First-principles data

Formula & Symmetry & Method & Density of states within about 0.2 eV of the Fermi level [states/eV per atom] \\
\hline
rhombohedral BaBiO3 & R-3, no. 148 & LDA & 0.070 \\